| formula | symmetry | method | result |
|---|---|---|---|
| Cl8 K2 U1 | #12 | r²SCAN+rVV10 | electron density of states mass 31 m_e; effective density of conduction states at 300 K 4.3e+21 per cm³; distance to the next conduction band 0.35 eV; hole mass 20 m_e; hole density of states mass 17 m_e; effective density of valence states at 300 K 1.7e+21 per cm³ |
| Sr3LaAs3 | P213 | r²SCAN+rVV10 | band centre from the valence band top (filled shells, As 4p) -1.35 eV |
| Ca2 Pt1 Si2 | #12 | r²SCAN | unscreened plasma energy of free electrons 3.48 eV; least unscreened plasma energy over polarisations 2.13 eV; lowest plasmon 14.36 eV; sunlight absorbed by an opaque piece 52 %; daylight through a 10 nm film 35 %; width of hyperbolic range 0.00 eV |
| LaVSi3 | P63/mmc | r²SCAN | sunlight absorbed by an opaque piece 47 %; daylight through a 10 nm film 16 %; width of hyperbolic range 0.00 eV; mean interband ε2 from 800 to 2500 nm 21 |